compound, system, theory, remark, mean static electronic polarizability volume α′ [Å³]
gaseous ZrCp(OH)2, name: (cyclopentadienyl)dihydroxozirconium, ωB97M-V without VV10//ωB97X-D3(BJ), not checked against measurements, 15.5
gaseous AsO2I, name: iododioxoarsenic, ωB97M-V without VV10//ωB97X-D3(BJ), not checked against measurements, 10.4
gaseous NMe, name: methylnitrogen, ωB97M-V without VV10//ωB97X-D3(BJ), not checked against measurements, 3.32
gaseous AlH(iPr), name: hydrido(isopropyl)aluminium, ωB97M-V without VV10//ωB97X-D3(BJ), not checked against measurements, 12.1
gaseous Ta(iPr)F4, name: tetrafluoro(isopropyl)tantalum, ωB97M-V without VV10//ωB97X-D3(BJ), not checked against measurements, 11.8
gaseous Mo(NtBu)Cl2, name: (tert-butylimido)dichloromolybdenum, ωB97M-V without VV10//ωB97X-D3(BJ), not checked against measurements, 19.5
gaseous Mg(EtCp), name: (ethylcyclopentadienyl)magnesium, ωB97M-V without VV10//ωB97X-D3(BJ), not checked against measurements, 18.5
gaseous SiPh, name: phenylsilicon, ωB97M-V without VV10//ωB97X-D3(BJ), not checked against measurements, 16.1
gaseous La(SMe)3, name: tris(methanethiolato)lanthanum, ωB97M-V without VV10//ωB97X-D3(BJ), not checked against measurements, 23.3
gaseous AuF3, name: gold trifluoride, ωB97M-V without VV10//ωB97X-D3(BJ), not checked against measurements, 5.51
gaseous SbH2(iPr), name: dihydrido(isopropyl)antimony, ωB97M-V without VV10//ωB97X-D3(BJ), not checked against measurements, 12.5
gaseous SeH(SiMe3), name: hydrido(trimethylsilyl)selenium, ωB97M-V without VV10//ωB97X-D3(BJ), not checked against measurements, 14.0
gaseous Ga(NEt2)3, name: tris(diethylamido)gallium, ωB97M-V without VV10//ωB97X-D3(BJ), not checked against measurements, 30.2
gaseous Mo(EtCp)2, name: bis(ethylcyclopentadienyl)molybdenum, ωB97M-V without VV10//ωB97X-D3(BJ), not checked against measurements, 27.6
gaseous B(OMe), name: methoxoboron, ωB97M-V without VV10//ωB97X-D3(BJ), not checked against measurements, 5.65
gaseous Ta(NtBu)(NMe2), name: (tert-butylimido)(dimethylamido)tantalum, ωB97M-V without VV10//ωB97X-D3(BJ), not checked against measurements, 25.3
gaseous Pd(allyl)2, name: bis(allyl)palladium, ωB97M-V without VV10//ωB97X-D3(BJ), not checked against measurements, 16.4
gaseous GeMe2(OMe), name: methoxodimethylgermanium, ωB97M-V without VV10//ωB97X-D3(BJ), not checked against measurements, 11.8
gaseous GaMe2(StBu), name: (tert-butanethiolato)dimethylgallium, ωB97M-V without VV10//ωB97X-D3(BJ), not checked against measurements, 19.1
gaseous GaCl(OH)2, name: chlorodihydroxogallium, ωB97M-V without VV10//ωB97X-D3(BJ), not checked against measurements, 7.27
gaseous CoCl2(AsH3), name: (arsine)dichlorocobalt, ωB97M-V without VV10//ωB97X-D3(BJ), not checked against measurements, 13.3
gaseous SbH2(vinyl), name: dihydrido(vinyl)antimony, ωB97M-V without VV10//ωB97X-D3(BJ), not checked against measurements, 10.5
gaseous GaH(NEtMe), name: (ethylmethylamido)hydridogallium, ωB97M-V without VV10//ωB97X-D3(BJ), not checked against measurements, 12.5
gaseous Si(GeH3)F3, name: trifluoro(germyl)silane, ωB97M-V without VV10//ωB97X-D3(BJ), not checked against measurements, 8.39